Computed values

Q: What does r2SCAN+rVV10 give for phenol adsorbed on bare Ru(0001) (coverage 0.99 per nm², intact)?
A: The net Bader charge on the adsorbate is -0.35 e and the work function change on adsorption is -1.18 eV.